Computed values

- Nb6PdGa [Pm-3]: revTPSS volume 17.0 Å³/atom